| Formula | Space group | Functional | non-dissociative H2O adsorption energy with the r2SCAN functional [eV] |
|---|---|---|---|
| Ni5GeSi(112) slab | P4/mmm | DFT (r2SCAN) | -0.60 |